Task: estimate the HSE06 ΔSCF on r²SCAN+rVV10 geometries result for a surface Ga atom (bonded to 3 As, and to As of the adsorbate; 0.6 Å below the adsorbate-free surface's top heavy atom) beside intact adsorbed AsH3 on clean In<sub>0.5</sub>Ga<sub>0.5</sub>As(110) (surface coverage 0.69 nm⁻²) (remark: its lab check passed, but had no case like this; the alloy is an ordered stand-in).
Answer: Ga 2p3/2 BE shift from the substrate signal 0.12 eV